| Formula | Space group | Method | Remark | Mixing energy relative to Zr₂CoGe and Ti₂CoGe in the Pmc21 structure [meV/atom] |
|---|---|---|---|---|
| ZrTiCoGe | Pmc2₁, #26 | GGA-PBEsol | doubtful: the cell and its end members may not have kept one structure | 23.00 |